* AlI adsorbed on the Al/Ni termination of NiAl(110): detailed balance with unit sticking on RPBE//rev-vdW-DF2 (remark: the same calculation in rev-vdW-DF2 missed its lab check on binding energies) log10 of the desorption rate constant in s⁻¹ at 200 °C -4.8, log10 of the desorption rate constant in s⁻¹ at 300 °C -1.2, log10 of the desorption rate constant in s⁻¹ at 400 °C 1.4
* Al(CH3CH(CH2)CH3)2(CH3) adsorbed on Al-terminated γ-TiAl(110): detailed balance with unit sticking on optB88-vdW//rev-vdW-DF2 (remark: the same calculation in rev-vdW-DF2 missed its lab check on binding energies) log10 of the desorption rate constant in s⁻¹ at 200 °C 7.3, log10 of the desorption rate constant in s⁻¹ at 300 °C 9.4, log10 of the desorption rate constant in s⁻¹ at 400 °C 10.9
* SiBr3N(CH3)2 adsorbed on C49 TiSi2(021) with Si termination (a < c < b setting): detailed balance with unit sticking on r2SCAN+rVV10//rev-vdW-DF2 (remark: the same calculation in rev-vdW-DF2 missed its lab check on binding energies) log10 of the desorption rate constant in s⁻¹ at 200 °C 11.0, log10 of the desorption rate constant in s⁻¹ at 300 °C 12.2, log10 of the desorption rate constant in s⁻¹ at 400 °C 13.0
* RhI3/Rh(111): detailed balance with unit sticking on RPBE//rev-vdW-DF2 (remark: the same calculation in rev-vdW-DF2 missed its lab check on binding energies) log10 of the desorption rate constant in s⁻¹ at 200 °C -27.3, log10 of the desorption rate constant in s⁻¹ at 300 °C -19.4, log10 of the desorption rate constant in s⁻¹ at 400 °C -13.9
* SiHF3 adsorbed on Si-terminated Mo3Si(110): detailed balance with unit sticking on optB88-vdW//rev-vdW-DF2 (remark: the same calculation in rev-vdW-DF2 missed its lab check on binding energies) log10 of the desorption rate constant in s⁻¹ at 200 °C 9.1, log10 of the desorption rate constant in s⁻¹ at 300 °C 10.4, log10 of the desorption rate constant in s⁻¹ at 400 °C 11.2
* CH3I adsorbed on the Al/Rh termination of RhAl(110): detailed balance with unit sticking on r2SCAN+rVV10//rev-vdW-DF2 (remark: the same calculation in rev-vdW-DF2 missed its lab check on binding energies) log10 of the desorption rate constant in s⁻¹ at 200 °C 4.7, log10 of the desorption rate constant in s⁻¹ at 300 °C 6.4, log10 of the desorption rate constant in s⁻¹ at 400 °C 7.6
* Ru(CH2CHCHCH2)(PhEt) adsorbed on Ru(10-15), PhEt: ethylbenzene: detailed balance with unit sticking on rev-vdW-DF2 (remark: this method missed its lab check on binding energies) log10 of the desorption rate constant in s⁻¹ at 200 °C -31.3, log10 of the desorption rate constant in s⁻¹ at 300 °C -22.8, log10 of the desorption rate constant in s⁻¹ at 400 °C -16.9
* surface-bound CH3NH2 on silicon-terminated TaSi2(10-12): detailed balance with unit sticking on r2SCAN+rVV10//rev-vdW-DF2 (remark: the same calculation in rev-vdW-DF2 missed its lab check on binding energies) log10 of the desorption rate constant in s⁻¹ at 200 °C 5.9, log10 of the desorption rate constant in s⁻¹ at 300 °C 7.8, log10 of the desorption rate constant in s⁻¹ at 400 °C 9.1
* MoOCl3/Mo(110): detailed balance with unit sticking on optB88-vdW//rev-vdW-DF2 (remark: the same calculation in rev-vdW-DF2 missed its lab check on binding energies; some starts fell apart, so it may be short-lived) log10 of the desorption rate constant in s⁻¹ at 200 °C -36.2, log10 of the desorption rate constant in s⁻¹ at 300 °C -26.6, log10 of the desorption rate constant in s⁻¹ at 400 °C -19.8
* SiH3Cl adsorbed on Si-terminated MnP-type RhSi(011) (axes b < a < c): detailed balance with unit sticking on r2SCAN+rVV10//rev-vdW-DF2 (remark: the same calculation in rev-vdW-DF2 missed its lab check on binding energies; some starts fell apart, so it may be short-lived) log10 of the desorption rate constant in s⁻¹ at 200 °C 8.9, log10 of the desorption rate constant in s⁻¹ at 300 °C 10.1, log10 of the desorption rate constant in s⁻¹ at 400 °C 10.9
* BCl3/Ni(111): detailed balance with unit sticking on optB88-vdW//rev-vdW-DF2 (remark: the same calculation in rev-vdW-DF2 missed its lab check on binding energies) log10 of the desorption rate constant in s⁻¹ at 200 °C 5.0, log10 of the desorption rate constant in s⁻¹ at 300 °C 6.9, log10 of the desorption rate constant in s⁻¹ at 400 °C 8.2
* MoI4 adsorbed on Si-terminated tetragonal MoSi2(112): detailed balance with unit sticking on RPBE//rev-vdW-DF2 (remark: the same calculation in rev-vdW-DF2 missed its lab check on binding energies; some starts fell apart, so it may be short-lived) log10 of the desorption rate constant in s⁻¹ at 200 °C 1.4, log10 of the desorption rate constant in s⁻¹ at 300 °C 4.3, log10 of the desorption rate constant in s⁻¹ at 400 °C 6.3
* AlHI2 adsorbed on Al/Ir-terminated IrAl(110): detailed balance with unit sticking on optB88-vdW//rev-vdW-DF2 (remark: the same calculation in rev-vdW-DF2 missed its lab check on binding energies; a bond is so stretched that an adsorbate may be little more than its pieces; some starts fell apart, so it may be short-lived) log10 of the desorption rate constant in s⁻¹ at 200 °C -16.2, log10 of the desorption rate constant in s⁻¹ at 300 °C -10.4, log10 of the desorption rate constant in s⁻¹ at 400 °C -6.4
* Al(CH3)2Cl adsorbed on Al-terminated θ-CuAl2(001): detailed balance with unit sticking on rev-vdW-DF2 (remark: this method missed its lab check on binding energies) log10 of the desorption rate constant in s⁻¹ at 200 °C 3.7, log10 of the desorption rate constant in s⁻¹ at 300 °C 6.0, log10 of the desorption rate constant in s⁻¹ at 400 °C 7.6
* AlH3(N(CH3)3) adsorbed on W(110): detailed balance with unit sticking on r2SCAN+rVV10//rev-vdW-DF2 (remark: the same calculation in rev-vdW-DF2 missed its lab check on binding energies) log10 of the desorption rate constant in s⁻¹ at 200 °C -28.4, log10 of the desorption rate constant in s⁻¹ at 300 °C -20.4, log10 of the desorption rate constant in s⁻¹ at 400 °C -14.8
* RuO2 adsorbate on Ru/Si-terminated RuSi(110) in the CsCl structure: detailed balance with unit sticking on RPBE//rev-vdW-DF2 (remark: the same calculation in rev-vdW-DF2 missed its lab check on binding energies; the surface itself rearranges) log10 of the desorption rate constant in s⁻¹ at 200 °C -19.3, log10 of the desorption rate constant in s⁻¹ at 300 °C -12.8, log10 of the desorption rate constant in s⁻¹ at 400 °C -8.2
* C2H6 adsorbed on the N/Ti termination of TiN(100): detailed balance with unit sticking on r2SCAN+rVV10//rev-vdW-DF2 (remark: the same calculation in rev-vdW-DF2 missed its lab check on binding energies) log10 of the desorption rate constant in s⁻¹ at 200 °C 11.3, log10 of the desorption rate constant in s⁻¹ at 300 °C 11.7, log10 of the desorption rate constant in s⁻¹ at 400 °C 12.0
* surface-bound SiFI3 on silicon-terminated NiSi2(111): detailed balance with unit sticking on rev-vdW-DF2 (remark: this method missed its lab check on binding energies) log10 of the desorption rate constant in s⁻¹ at 200 °C 10.9, log10 of the desorption rate constant in s⁻¹ at 300 °C 11.9, log10 of the desorption rate constant in s⁻¹ at 400 °C 12.6
* AlH3 adsorbed on the Al/Sc termination of Al3Sc(111): detailed balance with unit sticking on RPBE//rev-vdW-DF2 (remark: the same calculation in rev-vdW-DF2 missed its lab check on binding energies; some starts fell apart, so it may be short-lived) log10 of the desorption rate constant in s⁻¹ at 200 °C 1.4, log10 of the desorption rate constant in s⁻¹ at 300 °C 3.9, log10 of the desorption rate constant in s⁻¹ at 400 °C 5.7
* adsorbed TaF3 species on the N-terminated (10-11) facet of ε-phase TaN: detailed balance with unit sticking on RPBE//rev-vdW-DF2 (remark: the same calculation in rev-vdW-DF2 missed its lab check on binding energies) log10 of the desorption rate constant in s⁻¹ at 200 °C -21.0, log10 of the desorption rate constant in s⁻¹ at 300 °C -14.3, log10 of the desorption rate constant in s⁻¹ at 400 °C -9.6
* TiCl3 adsorbed on Al-terminated Al3Ti(110): detailed balance with unit sticking on r2SCAN+rVV10//rev-vdW-DF2 (remark: the same calculation in rev-vdW-DF2 missed its lab check on binding energies; may include the slab's own magnetism) log10 of the desorption rate constant in s⁻¹ at 200 °C -10.2, log10 of the desorption rate constant in s⁻¹ at 300 °C -5.4, log10 of the desorption rate constant in s⁻¹ at 400 °C -2.0
* CH3C(CH2)CH3/Cu(111): detailed balance with unit sticking on optB88-vdW//rev-vdW-DF2 (remark: the same calculation in rev-vdW-DF2 missed its lab check on binding energies) log10 of the desorption rate constant in s⁻¹ at 200 °C 10.0, log10 of the desorption rate constant in s⁻¹ at 300 °C 10.9, log10 of the desorption rate constant in s⁻¹ at 400 °C 11.6
* Si(CH3)3(OC(CH3)(CHC(CH3)(O))) on Co(0001): detailed balance with unit sticking on optB88-vdW//rev-vdW-DF2 (remark: the same calculation in rev-vdW-DF2 missed its lab check on binding energies) log10 of the desorption rate constant in s⁻¹ at 200 °C -0.2, log10 of the desorption rate constant in s⁻¹ at 300 °C 3.5, log10 of the desorption rate constant in s⁻¹ at 400 °C 6.0
* WI3 adsorbed on Si-terminated t-WSi2(112): detailed balance with unit sticking on optB88-vdW//rev-vdW-DF2 (remark: the same calculation in rev-vdW-DF2 missed its lab check on binding energies) log10 of the desorption rate constant in s⁻¹ at 200 °C -43.0, log10 of the desorption rate constant in s⁻¹ at 300 °C -32.2, log10 of the desorption rate constant in s⁻¹ at 400 °C -24.7
* HCHO adsorbed on the Hf/N termination of HfN(100): detailed balance with unit sticking on optB88-vdW//rev-vdW-DF2 (remark: the same calculation in rev-vdW-DF2 missed its lab check on binding energies; the program warned about an electronic state) log10 of the desorption rate constant in s⁻¹ at 200 °C -9.5, log10 of the desorption rate constant in s⁻¹ at 300 °C -4.9, log10 of the desorption rate constant in s⁻¹ at 400 °C -1.7
* CoCl2 adsorbed on the Co/Si termination of CoSi2(110): detailed balance with unit sticking on r2SCAN+rVV10//rev-vdW-DF2 (remark: the same calculation in rev-vdW-DF2 missed its lab check on binding energies) log10 of the desorption rate constant in s⁻¹ at 200 °C -12.7, log10 of the desorption rate constant in s⁻¹ at 300 °C -7.4, log10 of the desorption rate constant in s⁻¹ at 400 °C -3.7
* TiCl3/TiSi(210) (Si termination, lattice parameters b < c < a): detailed balance with unit sticking on RPBE//rev-vdW-DF2 (remark: the same calculation in rev-vdW-DF2 missed its lab check on binding energies) log10 of the desorption rate constant in s⁻¹ at 200 °C 0.0, log10 of the desorption rate constant in s⁻¹ at 300 °C 3.2, log10 of the desorption rate constant in s⁻¹ at 400 °C 5.3
* adsorbed C2H2 on Sc–Si-terminated ScSi(010) (lattice constants ordered c < a < b): detailed balance with unit sticking on optB88-vdW//rev-vdW-DF2 (remark: the same calculation in rev-vdW-DF2 missed its lab check on binding energies; the program warned about an electronic state) log10 of the desorption rate constant in s⁻¹ at 200 °C -4.3, log10 of the desorption rate constant in s⁻¹ at 300 °C -0.6, log10 of the desorption rate constant in s⁻¹ at 400 °C 2.0
* CH3NCH2 adsorbed on Ni-terminated δ-Ni2Si(100) (axes b < a < c): detailed balance with unit sticking on optB88-vdW//rev-vdW-DF2 (remark: the same calculation in rev-vdW-DF2 missed its lab check on binding energies) log10 of the desorption rate constant in s⁻¹ at 200 °C 1.3, log10 of the desorption rate constant in s⁻¹ at 300 °C 3.9, log10 of the desorption rate constant in s⁻¹ at 400 °C 5.7
* SiCl3N(CH3)2 adsorbed on Si-terminated ZrSi2(021) (axes c < a < b): detailed balance with unit sticking on rev-vdW-DF2 (remark: this method missed its lab check on binding energies) log10 of the desorption rate constant in s⁻¹ at 200 °C 10.9, log10 of the desorption rate constant in s⁻¹ at 300 °C 12.0, log10 of the desorption rate constant in s⁻¹ at 400 °C 12.7
* BH2F/Ir(211): detailed balance with unit sticking on RPBE//rev-vdW-DF2 (remark: the same calculation in rev-vdW-DF2 missed its lab check on binding energies; a bond is so stretched that an adsorbate may be little more than its pieces; some starts fell apart, so it may be short-lived) log10 of the desorption rate constant in s⁻¹ at 200 °C 8.6, log10 of the desorption rate constant in s⁻¹ at 300 °C 10.0, log10 of the desorption rate constant in s⁻¹ at 400 °C 10.9